According to ωB97X-D3(BJ), gaseous Pd(PMe3) (name: (trimethylphosphine)palladium) has a Pd-P distance of 2.172 Å.